## neutral complex [ZrF$_4$(H$_2$O)$_4$] in water, dodecahedral geometry, singlet state
B3LYP-D4/C-PCM with no outer waters results
largest harmonic wavenumber: 3832 1/cm

## neutral complex [Ge(H$_3$SiO$_4$)$_2$(OH)$_2$] in water, tetrahedral, singlet, ligand bound by 2 O, protonated at O ×6; ligand, in any protonation state: silicate
B3LYP-D4/C-PCM with no outer waters results
largest harmonic wavenumber: 3811 1/cm

## aqueous [AsO2(HO2)2]⁻, distorted tetrahedral, singlet, ligand bound by 2 O, protonated at O ×2; ligand, in any protonation state: peroxide
B3LYP-D4/C-PCM with no outer waters results
largest harmonic wavenumber: 3701 1/cm

## [SnF$_2$(OH)$_4$]²⁻(aq), singlet state, octahedral geometry
B3LYP-D4/C-PCM with no outer waters results
largest harmonic wavenumber: 3805 1/cm

## neutral complex [NiCl$_2$(H$_2$O)$_4$] in water, octahedral, S = 1
B3LYP-D4/C-PCM with no outer waters results
largest harmonic wavenumber: 3810 1/cm

## [Al(C$_5$H$_7$O$_2$)(OH)(H$_2$O)$_3$]⁺ dissolved in water, octahedral, singlet, ligand bound by 2 carbonyl O; ligand, in any protonation state: acetylacetonate
B3LYP-D4/C-PCM with no outer waters results
largest harmonic wavenumber: 3852 1/cm

## [Pb(C$_2$H$_4$O$_7$P$_2$)(H$_2$O)]²⁻(aq), distorted pyramidal, with the ion at the apex, singlet, ligand bound by 3 phosphoryl O, protonated at alcohol O; ligand, in any protonation state: 1-hydroxyethane-1,1-diphosphonate
B3LYP-D4/C-PCM with no outer waters results
largest harmonic wavenumber: 3806 1/cm

## [Ce(NH$_3$)(H$_2$O)$_8$]⁴⁺ ion in water, tricapped trigonal prismatic, singlet
B3LYP-D4/C-PCM with no outer waters results
largest harmonic wavenumber: 3818 1/cm

## aqueous [MoO3(C2H2O3)]²⁻, distorted trigonal bipyramidal, singlet, ligand bound by 1 alcohol O and 1 carboxyl O; ligand, in any protonation state: glycolate
B3LYP-D4/C-PCM with no outer waters results
largest harmonic wavenumber: 3056 1/cm

## [Au(C$_3$H$_4$N$_2$)(H$_2$O)]⁺ dissolved in water, linear, singlet, ligand bound by 1 ring N, protonated at ring N; ligand, in any protonation state: imidazole
B3LYP-D4/C-PCM with no outer waters results
largest harmonic wavenumber: 3779 1/cm

## neutral complex [Sb(C$_2$O$_4$)(OH)(H$_2$O)] in water, distorted seesaw, singlet, ligand bound by 2 carboxyl O; ligand, in any protonation state: oxalate
B3LYP-D4/C-PCM with no outer waters results
largest harmonic wavenumber: 3800 1/cm

## In(C$_6$H$_5$O)(H$_2$O)$_5$²⁺ (aq), octahedral, singlet, ligand bound by 1 phenolic O; ligand, in any protonation state: phenolate
B3LYP-D4/C-PCM with no outer waters results
largest harmonic wavenumber: 3799 1/cm

## aqueous [Zn(C2H7NO)(H2O)4]²⁺, octahedral, singlet, ligand bound by 1 alcohol OH and 1 amine N, protonated at coordinated alcohol O; ligand, in any protonation state: ethanolamine
B3LYP-D4/C-PCM with no outer waters results
largest harmonic wavenumber: 3828 1/cm

## [Ga(C$_3$H$_{10}$N$_2$)(H$_2$O)$_4$]³⁺ complex in water, octahedral, singlet, ligand bound by 2 amine N; ligand, in any protonation state: 1,3-diaminopropane
B3LYP-D4/C-PCM with no outer waters results
largest harmonic wavenumber: 3792 1/cm

## aqueous [Mg(C2O4)(H2O)4], octahedral, singlet, ligand bound by 2 carboxyl O; ligand, in any protonation state: oxalate
B3LYP-D4/C-PCM with no outer waters results
largest harmonic wavenumber: 3843 1/cm

## Ga(H$_2$PO$_2$)(H$_2$O)$_5$²⁺ (aq), octahedral, singlet, ligand bound by 1 O; ligand, in any protonation state: hypophosphite
B3LYP-D4/C-PCM with no outer waters results
largest harmonic wavenumber: 3790 1/cm

## [Pb(OH)(H$_2$O)$_4$]⁺ dissolved in water, roughly square pyramidal, singlet
B3LYP-D4/C-PCM with no outer waters results
largest harmonic wavenumber: 3841 1/cm

## aqueous species In(C$_2$H$_5$O$_7$P$_2$)(OH)(H$_2$O)$_3$⁻, octahedral, singlet, ligand bound by 2 phosphoryl O, protonated at alcohol O and phosphoryl O; ligand, in any protonation state: 1-hydroxyethane-1,1-diphosphonate
B3LYP-D4/C-PCM with no outer waters results
largest harmonic wavenumber: 3812 1/cm

## aqueous [Co(C2H4O7P2)(H2O)3]⁻, octahedral, quintet, ligand bound by 1 alcohol O and 2 phosphoryl O, protonated at phosphoryl O; ligand, in any protonation state: 1-hydroxyethane-1,1-diphosphonate
B3LYP-D4/C-PCM with no outer waters results
remark: a ligand is largely a radical, so the oxidation state is only formal
largest harmonic wavenumber: 3829 1/cm

## neutral complex [Cu(C$_7$H$_6$N$_2$)(OH)] in water, linear, singlet, ligand bound by 1 ring N, protonated at ring N; ligand, in any protonation state: benzimidazole
B3LYP-D4/C-PCM with no outer waters results
largest harmonic wavenumber: 3799 1/cm

## aqueous [La(HO2)(OH)(H2O)6]⁺, distorted capped square antiprismatic, singlet, ligand bound by 1 O and 1 OH, protonated at coordinated O; ligand, in any protonation state: peroxide
B3LYP-D4/C-PCM with no outer waters results
largest harmonic wavenumber: 3841 1/cm

## [Y(C$_6$H$_4$O$_2$)(H$_2$O)$_7$]⁺ dissolved in water, capped square antiprismatic, singlet, ligand bound by 2 phenolic O; ligand, in any protonation state: catecholate
B3LYP-D4/C-PCM with no outer waters results
largest harmonic wavenumber: 3842 1/cm

## Ce(C$_3$H$_3$O$_4$)(OH)(H$_2$O)$_6$²⁺ (aq), square antiprismatic, singlet, ligand bound by 1 carboxyl O, protonated at carboxyl O; ligand, in any protonation state: malonate
B3LYP-D4/C-PCM with no outer waters results
largest harmonic wavenumber: 3831 1/cm

## aqueous species TaO(C$_3$H$_2$O$_4$)(OH)$_2$(H$_2$O)⁻, distorted octahedral, singlet, ligand bound by 2 carboxyl O; ligand, in any protonation state: malonate
B3LYP-D4/C-PCM with no outer waters results
largest harmonic wavenumber: 3828 1/cm